First-principles data

gaseous MoOCl(OEt), name: chloro(ethoxo)oxomolybdenum
functional: ωB97X-D3(BJ)
Hirshfeld spin population ρ_spin(Cl): 0.11
Hirshfeld spin population of the ethoxide ligand: 0.10

gaseous CHClBr2⁺, doublet, rearranged, cation of: dibromochloromethane
functional: ωB97X-D3(BJ)
Hirshfeld spin population ρ_spin(Cl): 0.00
spin population (Hirshfeld) of each bromine atom: 0.49

gaseous SbF2Cl⁻, doublet, anion of: chlorodifluoroantimony
functional: ωB97X-D3(BJ)
Hirshfeld spin population ρ_spin(Cl): 0.05

gaseous MoOCl(OtBu)⁻, doublet, anion of: (tert-butoxo)chlorooxomolybdenum
functional: ωB97X-D3(BJ)
Hirshfeld spin population ρ_spin(Cl): 0.06
Hirshfeld spin population of the tert-butoxy group: 0.05

gaseous SiH2ClI⁻, doublet, anion of: chloroiodosilane
functional: ωB97X-D3(BJ)
Hirshfeld spin population ρ_spin(Cl): 0.14
Hirshfeld spin population ρ_spin(I): 0.23

gaseous RuCpCl(CO)⁺, doublet, cation of: carbonylchloro(cyclopentadienyl)ruthenium
functional: ωB97X-D3(BJ)
Hirshfeld spin population ρ_spin(Cl): 0.21
Hirshfeld spin population on the carbonyl ligand: 0.06

gaseous SiHClI2⁺, doublet, rearranged, cation of: chlorodiiodosilane
functional: ωB97X-D3(BJ)
Hirshfeld spin population ρ_spin(Cl): 0.00
spin population (Hirshfeld) of each iodine atom: 0.50

gaseous RuCpCl(CO)⁻, doublet, anion of: carbonylchloro(cyclopentadienyl)ruthenium
functional: ωB97X-D3(BJ)
Hirshfeld spin population ρ_spin(Cl): 0.07
Hirshfeld spin population on the carbonyl ligand: 0.04

gaseous MoOCl(NEtMe), name: chloro(ethylmethylamido)oxomolybdenum
functional: ωB97X-D3(BJ)
remark: a ground state's spin is unsure
Hirshfeld spin population ρ_spin(Cl): 0.10
Hirshfeld spin on the ethylmethylamide ligand: 0.12

gaseous FeCpCl(CO)2⁺, doublet, cation of: dicarbonylchloro(cyclopentadienyl)iron
functional: ωB97X-D3(BJ)
Hirshfeld spin population ρ_spin(Cl): 0.15
Hirshfeld spin population on each CO ligand: -0.01